When Cu(CH3CH(CH3)NC(CH3)NC(CH3)CH3) adsorbed on Al/Cu-terminated θ-CuAl2(101) is calculated with rev-vdW-DF2, the Cu-N bond length within the adsorbate is 1.97 Å.